First-principles data

Calculations on the short-circuited Pt/o-Hf0.5Zr0.5O2/Pt heterostructure (polar Pca2_1 phase, all layers (111)-oriented) (6 cation planes thick, ordered alloy, fcc Pt strained to fit the film, abrupt single-domain model, polarization counted from cubic fluorite, with La in place of all the outermost cations and 1/2 O removed for each outermost cation at its top interface, polarized toward the top interface, planes counted from the interface that the polarization points away from) with r2SCAN+rVV10 (remark: not checked against measurements; an electrode reconstructed) yield a mean QTAIM charge of the cations in cation plane 1 of 2.63 e, a mean QTAIM charge of the cations in cation plane 2 of 2.67 e, a mean QTAIM charge of the cations in cation plane 3 of 2.67 e, a mean QTAIM charge of the cations in cation plane 4 of 2.67 e, a mean QTAIM charge of the cations in cation plane 5 of 2.67 e and a mean QTAIM charge of the cations in cation plane 6 of 1.99 e.
With r2SCAN+rVV10, we obtain for the short-circuited Rh/o-Hf0.5Zr0.5O2/Rh heterostructure (polar Pca2_1 phase, all layers (111)-oriented) (6 cation planes thick, ordered alloy, fcc Rh strained to fit the film, abrupt single-domain model, polarization counted from cubic fluorite, with 1 O removed for each outermost cation at its top interface, polarized away from the top interface, planes counted from the interface that the polarization points away from) (remark: not checked against measurements) a mean QTAIM charge of the cations in cation plane 1 of 2.20 e, a mean QTAIM charge of the cations in cation plane 2 of 2.67 e, a mean QTAIM charge of the cations in cation plane 3 of 2.67 e, a mean QTAIM charge of the cations in cation plane 4 of 2.67 e, a mean QTAIM charge of the cations in cation plane 5 of 2.67 e and a mean QTAIM charge of the cations in cation plane 6 of 2.53 e.
Calculations on a shorted FeCAP made of (001)-oriented Pca21 ZrO2 and Mo(110) electrodes (8 cation planes thick, bcc Mo strained to fit the film, abrupt single-domain model, polarization counted from cubic fluorite, with 1/2 N added for each outermost cation at its top interface, polarized away from the top interface, planes counted from the interface that the polarization points away from) with r2SCAN+rVV10 (remark: not checked against measurements) yield a mean QTAIM charge of the cations in cation plane 1 of 2.56 e, a mean QTAIM charge of the cations in cation plane 2 of 2.68 e, a mean QTAIM charge of the cations in cation plane 3 of 2.68 e, a mean QTAIM charge of the cations in cation plane 4 of 2.68 e, a mean QTAIM charge of the cations in cation plane 5 of 2.68 e and a mean QTAIM charge of the cations in cation plane 6 of 2.68 e.
With r2SCAN+rVV10, we obtain for a wurtzite-phase Zn0.67Mg0.33O (0001) layer between two grounded V-terminated VN (111) contacts (8 cation planes, zigzag-chain ordering, coherently strained B1 VN, single domain, planes numbered from the P-tail interface) (remark: not checked against measurements; an electrode reconstructed; an interface reacted) a mean QTAIM charge of the cations in cation plane 1 of 1.02 e, a mean QTAIM charge of the cations in cation plane 2 of 1.36 e, a mean QTAIM charge of the cations in cation plane 3 of 1.40 e, a mean QTAIM charge of the cations in cation plane 4 of 1.40 e, a mean QTAIM charge of the cations in cation plane 5 of 1.40 e and a mean QTAIM charge of the cations in cation plane 6 of 1.40 e.